According to r2SCAN+U, hexagonal CsPuO$_2$(CO$_3$) (P6$_3$/mmc) has a Cs-site V$_{zz}$ of 1.86 ×10²¹ V/m², an EFG asymmetry (Cs) of 0.00, a magnitude of the Cs quadrupole coupling constant of 0.154 MHz, a highest nuclear quadrupole resonance frequency of cesium of 0.033 MHz, a C-site V$_{zz}$ of 2.87 ×10²¹ V/m² and an EFG asymmetry (C) of 0.00.
According to r2SCAN with spin–orbit coupling, cubic Rb$_2$CuScCl$_6$ (Fm$\bar{3}$m) has a spin splitting of the valence band of 0.00 meV, a spin-splitting coefficient α$_{VB}$ of 0.00 eV Å, a conduction-band split-off energy of 0.026 eV, a spin splitting of the conduction band of 0.00 meV and a SOC-induced spin-splitting parameter α (conduction band) of 0.00 eV Å.
At the HSE level, tetragonal NbI$_2$Cl$_5$ (I4mm) shows a theoretical E$_g$ of 0.00 eV.
According to r²SCAN, cubic PtCuAgIn (F$\bar{4}$3m) has a 5d-projected local density of states at the Fermi level per eV per platinum atom of 0.28, a 3d-projected local density of states at the Fermi level per eV per copper atom of 0.11, a 4d-projected local density of states at the Fermi level per eV per silver atom of 0.054, a 5s-projected local density of states at the Fermi level per eV per indium atom of 0.083 and a 5p-projected local density of states at the Fermi level per eV per indium atom of 0.43.
At the r2SCAN shifted to the HSE06 gap level, orthorhombic Pr$_4$O$_4$S$_3$ (Amm2) (remark: 4f levels left out) shows a threshold energy for direct absorption of 1 per micrometer of 3.69 eV, a theoretical energy difference ΔE (absorption onset minus band gap) of 0.41 eV, a threshold energy for direct absorption of 10 per micrometer of 3.81 eV, an absorption coefficient at 589 nm from direct transitions of 0.00 per μm and an ideal solar conversion efficiency of a 0.5 micron thick PV cell without phonon-assisted absorption of 0.6 %.
According to r2SCAN+rVV10, triclinic (H$_3$O)C$_2$O$_2$Cl$_3$·5H$_2$O (P$\bar{1}$) has a theoretical minimum direct band gap of 4.92 eV.
According to r²SCAN, monoclinic La$_2$Ni$_2$GaAl (Pm) has a formation enthalpy of -0.53 eV atom⁻¹.
According to r²SCAN, TlPu3F10 (C2/m) has a magnetization of 0.78 T.
According to r2SCAN+rVV10 shifted to the HSE06 gap, triclinic C$_{22}$H$_{18}$CuN$_{10}$O$_{14}$S$_4$ (P$\bar{1}$) has a theoretical energy difference ΔE (absorption onset minus band gap) of 0.32 eV, a threshold energy for direct absorption of 10 per micrometer of 3.56 eV, an absorption coefficient at 589 nm from direct transitions of 0.00 per μm and an ideal solar conversion efficiency of a 0.5 micron thick PV cell without phonon-assisted absorption of 6.0 %.
According to r2SCAN shifted to the HSE06 gap, orthorhombic RbNpNbO$_6$ (Imma) has a refractive index in the long-wavelength limit of 2.09, a clamped-ion dielectric permittivity ε(∞) of 4.38, an index of refraction n for 589 nm light of 2.18, a zero-frequency electronic birefringence Δn(0) of 0.039, a Δn at 589 nm of 0.046 and an Abbe value of 17.
At the r2SCAN+rVV10 level, monoclinic CuTeSe$_2$ (Cm) shows a Cu 3d PDOS per atom integrated over occupied states of 9.7, a DOS-weighted average of E − E$_F$ over occupied Cu 3d states of -2.34 eV, a Te 5s PDOS per atom integrated over occupied states of 1.9, a DOS-weighted average of E − E$_F$ over occupied Te 5s states of -11.54 eV, a Te 5p PDOS per atom integrated over occupied states of 3.7 and a DOS-weighted average of E − E$_F$ over occupied Te 5p states of -3.52 eV.
At the r²SCAN level, Sc2Co2Ge (Immm) shows an elastic modulus c$_{44}$ of 31.1 GPa, an elastic modulus c$_{55}$ of 52.8 GPa and an elastic modulus c$_{66}$ of 76.8 GPa.